Calculations on Al diffusion along the Σ3 (110) twist grain boundary in bcc Mo with r2SCAN meta-GGA (remark: this method missed its lab check) yield an E_m of the substitutional Al–Mo vacancy pair along [11̄2] of 1.38 eV and an E_m of the substitutional Al–Mo vacancy pair along [11̄1̄] of 1.13 eV.